First-principles data

When an In atom (neighbours O at 2.02, 2.04, 2.16, 2.21 and 2.41 Å; nearest metal Ga at 3.11 Å; 4.9 Å from the defect) at an O vacancy (charge +1; the missing O was bonded to 1 In and 3 Zn; nearest metals In at 2.1 Å, Zn at 2.1 Å, Zn at 2.4 Å, Zn at 3.0 Å and Zn at 3.1 Å) in InGaZnO4 in a low-density amorphous state at 4.75 g/cm³ is calculated with r2SCAN (remark: not checked against measurements; a learned potential made the glass; it may ionize in a larger cell; this method's Ga and In couplings were 30 to 70% too small in two measured radicals; the isotropic part lacks core polarization; this form is never the stable one in HSE06), the isotropic hyperfine constant A_iso of ¹¹⁵In is 128 MHz, the ¹¹⁵In hyperfine coupling tensor principal component (smallest in magnitude) is 124 MHz, the principal ¹¹⁵In hyperfine coupling constant of intermediate magnitude is 125 MHz and the principal ¹¹⁵In hyperfine coupling constant of greatest magnitude is 135 MHz.